DFT results

| Formula | Symmetry | Case | Method | Volume [Å³/atom] |
|---|---|---|---|---|
| N3Ti2Zr | C2/m | Immm site ordering | PET-OMat-S (machine-learned potential) | 10.6 |